DFT results

Task: estimate the DFT-r2SCAN result for an YSbS3(010) slab (space group #11) (12.2 Å thick).
Answer: E_vac − E_VBM 5.15 eV

Task: estimate the MS-PBEl result for Ba2Nb5O9 (space group #123).
Answer: electronic DOS in a window of about ±0.4 eV centered on the Fermi energy 0.175 states/eV per atom

Q: What does HSE12s give for CaRuIrSi2 (space group #119)?
A: The theoretical electronic band gap is 0.00 eV.

Task: estimate the DFT-PBEsol result for a VCr(111) slab (space group #227) (10.0 Å thick).
Answer: electronic DOS in a window of about ±0.2 eV centered on the Fermi energy 1.078 states/eV per atom